Mo(110), with half a layer of O in threefold hollows (2×1), surface Mo atom (bonded to O and 10 Mo, and to C of the adsorbate; 1.1 Å below the adsorbate-free surface's top heavy atom; one of 2 alike) beside reacted GaMe3 (split into C2H6Ga (on O) and CH3 (on Mo)), coverage 0.89 per nm²
functional: r2SCAN+rVV10
remark: other products may be lower
interatomic distance between bonded Mo and O atoms: 2.08 Å
min. Mo-Mo bond distance: 2.61 Å
longest Mo-Mo bond distance: 3.21 Å
Mo–C bond length to the adsorbate: 2.28 Å